At the r²SCAN level, NdCrB4 (Pbam) (no spin) shows a volume of 10 Å³ per atom.
At the r²SCAN level, ZnAlPSe (R3m) shows a net magnetic moment of 0.0 μB per atom.
At the HSE level, rhombohedral Sc2GeS (No. 166) shows a formation energy of -1.5 eV per atom.
According to r2SCAN+rVV10, the (100) surface plane of orthorhombic Y3NiSn2 (No. 62) has a work function of 3.9 eV.
According to r²SCAN, the (0001) surface plane of hexagonal BiTa7O19 (No. 188) has a surface energy of 1.6 J/m².
When Ba3NiTa2O9 (P-3m1) is measured, the density is 8.017 g/cm³ (1:2 ordered hexagonal perovskite, theoretical density from lattice parameters). According to r²SCAN, trigonal Ba3NiTa2O9 (No. 164) has a density of 7.98 g/cm³, an energy above competing phases of -49 meV/atom and a cohesive energy of 6.54 eV/atom.
At the r²SCAN level, AgBe2GaSe4 (I-42m) shows a volume of 21 Å³ per atom.
At the HSE level, NbCoSn half-Heusler shows a computed least direct gap of 1.68 eV.